Computed values

* N dangling bond (backed by two Si) with S in place of the N near the interface of nitrided SiO2 on Si(001), within non-crystalline SiO2, 2.0 Å from interface no. 2: r2SCAN (remark: one site in one model; shallow levels aren't counted) stable charge across the gap of Si 0.00 e